* titanium disilicide (Fddd), Sc diffusion by exchange with a vacancy, Ti-site substitutional–vacancy pair, vacancy also on the Ti site, a shortest and c longest axis: RPBE on r2SCAN geometries (remark: not checked against measurements; an upper bound; activation energies built on it missed their lab check) migration barrier (along [101]) 3.67 eV, upper bound on the migration barrier (in all three dimensions) 3.72 eV, top of the highest hop in which the guest moves (above the lowest guest-vacancy pair) 3.33 eV
* niobium subnitride (P3̄1m), interstitial Ge diffusion: r2SCAN (remark: not checked against measurements; a lower, disordered structure isn't counted) migration barrier (within the (001) plane) 2.06 eV, migration barrier (in all three dimensions) 3.13 eV, solution energy at the highest saddle (against bulk Ge) 6.12 eV, energy of the true interstitial above the lowest form, where it takes a host atom's site 0.66 eV, migration barrier as a true interstitial, never resting on a host atom's site 1.40 eV
* Ru₂Al₃ (I4/mmm), Nb diffusion by exchange with a vacancy, from substitutional Nb on the Ru sublattice plus an Ru vacancy, the most stable pair having Nb on an Al site: optB86b-vdW on r2SCAN geometries (remark: not checked against measurements; an upper bound; activation energies built on it missed their lab check) migration barrier (within the (001) plane) 3.01 eV, upper bound on the migration barrier (in all three dimensions) 8.02 eV, top of the highest hop in which the guest moves (above the lowest guest-vacancy pair) 1.95 eV
* diffusion of the Co vacancy along the coincidence interface of Si-terminated CoSi2(111) with N-terminated wurtzite AlN(000-1), matched at 9:13 surface cells, rotated by 13.9°, AlN strained by 0.7% and 0.7%: PBEsol (remark: the same calculation in r2SCAN missed its lab check; an idealized interface) migration barrier (along [-101]) 1.85 eV, migration barrier (along [1-21]) 1.85 eV, migration barrier in the easiest direction minus the bulk's -0.71 eV, migration barrier in the easiest direction minus the bulk's, plus the segregation energy -1.78 eV
* wolfram (Im3̄m), Ir diffusion by exchange with a vacancy, substituting for W, as a complex with a vacant W site: r2SCAN (remark: not checked against measurements) migration barrier (in all three dimensions) 1.82 eV, top of the highest hop in which the guest moves (above the lowest guest-vacancy pair) 1.36 eV, solute-vacancy binding energy (positive if they attract) 0.76 eV
* zirconium boride (P6/mmm), interstitial Ge diffusion: PBEsol on r2SCAN geometries (remark: not checked against measurements) migration barrier (within the (001) plane) 4.72 eV, upper bound on the migration barrier (in all three dimensions) 4.87 eV
* nickel disilicide (Fm3̄m), interstitial vanadium diffusion: RPBE on r2SCAN geometries (remark: not checked against measurements; a lower path may be missing) migration barrier (in all three dimensions) 4.94 eV, solution energy at the highest saddle (against bulk V) 4.44 eV
* MoC (P-6m2), Ga migration by the vacancy mechanism, on Mo's site, paired with a vacancy of Mo: optB86b-vdW on r2SCAN geometries (remark: not checked against measurements; activation energies built on it missed their lab check) migration barrier (within the (001) plane) 3.08 eV, upper bound on the migration barrier (in all three dimensions) 3.76 eV, top of the highest hop in which the guest moves (above the lowest guest-vacancy pair) 1.11 eV